DFT results

Crystal & System & Theory & Remark & Result \\
\hline
SiH$_2$Br$_2$* → SiH$_2$Br* + Br* on the Si-terminated tetragonal MoSi$_2$(112) surface & - & optB88-vdW//rev-vdW-DF2 & not checked against measurements & reaction energy at infinite separation of the adsorbed species -1.28 eV \\
interstitial H in amorphous In-Ga-Zn oxide (In:Ga:Zn = 1:3:6) & charge -1, as a hydroxyl whose O is bonded to Zn at 1.95 Å, Zn at 2.00 Å, Zn at 2.33 Å, with the next O 2.01 Å from H & r²SCAN & a learned potential made the glass; this method's wavenumbers just missed their lab check & ν_O-H (harmonic) 3521 cm-1; O–H distance 0.976 Å; H Bader charge 0.59 e \\
gaseous BMe(OEt) & name: ethoxo(methyl)boron & B2GP-PLYP-D3(BJ)//ωB97X-D3(BJ) & not checked against measurements & vertical ionization potential 7.23 eV; IP_ad 5.50 eV; adiabatic electron affinity EA_ad 0.05 eV; anion vertical electron detachment energy (VEDE) 0.33 eV \\
Σ31 (651)[-111] symmetric tilt grain boundary in fcc Al & - & r²SCAN & not checked against measurements & reversible work of separation into plain, relaxed crystal faces 1.70 J/m^2; single-crystal cleavage work parallel to the boundary planes 2.25 J/m^2 \\
the gas-phase dissociation AlH3⁻ → AlH2⁻ + H & - & ωB97M-V//ωB97X-D3(BJ) & not checked against measurements & dissociation energy (T = 0 K) 2.79 eV \\
amorphous In-Ga-Zn oxide (In:Ga:Zn = 3:1:1) & In atom (bonded to 6 O at 2.11 to 2.37 Å), defect-free, quenched sample 4 & r2SCAN with semicore states & such values missed their lab check, which had only other elements; a learned potential made the glass & ¹¹⁵In quadrupolar coupling constant C_Q 176 MHz \\
Ge(Zr) substitutional point defect at the 180° domain wall with (010) wall plane in FE orthorhombic Pca2_1 ZrO$_2$ & DW type: tetragonal pattern conserved with no polar-layer offset, charge: 0, defect position in nonpolar parent cell: (0, 0, 0), DW area per defect: 54 Å² & r2SCAN on r2SCAN+rVV10 geometries & not checked against measurements & absolute difference in defect energy between the two domains 0.000 eV \\
hydroxylated monoclinic ZrO$_2$($\bar{1}$11) facet bearing 4.5 bridging OH groups per square nanometer & reaction MoCl5 → MoCl4* + Cl* at a full inhibitor layer of acetic acid (bound by AcOH + OH* → C2H3O2* + H2O; 4.5 per nm²), 1.33 nm² supercell, gas pressure 10 Pa & transition-state theory on HSE06-D3(BJ)//r2SCAN+rVV10 & not checked against measurements; a higher saddle may lie on the way; a surface atom is drawn up, over an unknown barrier; an unconfirmed saddle; other bonds change too; with estimated vibrations & log10 k$_r$ (reverse reaction, k$_r$ in s⁻¹) at 400 °C -4.8 \\
5-atom ruthenium nucleus on the clean α-MoO$_3$(010) surface & lowest-lying isomer found, unreacted with the support & GGA-PBEsol & the same calculation in r2SCAN+rVV10 missed its lab check; an atom lies within the surface; may include a change of the surface itself & E$_{detach}$ (one atom to an isolated adatom) 0.68 eV \\
Mo(CO) adsorbed on Si-terminated Mo3Si(110) & - & RPBE//rev-vdW-DF2 & the same calculation in rev-vdW-DF2 missed its lab check & energy of formation from Mo(s), CH$_4$(g), H$_2$O(g) and H$_2$(g) 2.34 eV \\
non-crystalline Ta$_2$O$_5$ with 4.7 surface OH groups per square nanometer & reaction [C2H3O2]H* + Ru(EtCp)2 → [C2H3O2]Ru(EtCp)* + EtCpH (Ru(EtCp)2 = bis(ethylcyclopentadienyl)ruthenium) at a full inhibitor layer of acetic acid (bound by AcOH + OH* → C2H3O2* + H2O; 3.9 per nm²), less one molecule per cell,, surface cell area 1.27 nm² & HSE06-D3(BJ)//r2SCAN+rVV10 & not checked against measurements; one patch of a glass that a learned potential made; the slab has a lower form & reaction energy to the adsorbed products, relative to the separated reactants -0.02 eV; overall reaction energy, separated reactants to separated products 0.85 eV \\
Cu (111), bare & reaction [CH3S]* + Ru(EtCp)2 → EtCp* + [CH3S]Ru(EtCp) (Ru(EtCp)2 = bis(ethylcyclopentadienyl)ruthenium) at a full inhibitor layer of methanethiol (bound by MeSH → CH3S* + ½ H2; 6.1 per nm²), less one molecule per cell,, 1.48 nm² supercell, gas pressure 10 Pa & transition-state theory on r2SCAN+rVV10 & not checked against measurements; a lower path may exist; from a constrained structure, not a true saddle; the products lie above the transition state; with estimated vibrations & log₁₀ of the Arrhenius prefactor for the surface reaction starting from the adsorbed state, in s⁻¹, at 250 °C 13.9; decadic logarithm of the rate coefficient in s⁻¹ for reaction out of the adsorbed state at 250 °C -14.1 \\